First-principles data

| compound | symmetry | case | theory | remark | result |
|---|---|---|---|---|---|
| TiMo2Al2 | P4/mbm, tetragonal | - | DFT-HSE06 | doubtful: it includes the strain energy of another functional's geometry | E_f -0.30 eV/atom |
| Au2In | - | (101)-cut slab, approx. thickness 9 Å, Bi instead of the outermost In | DFT-PBEsol | - | density of states within about 0.2 eV of the Fermi energy 0.397 states/eV per atom |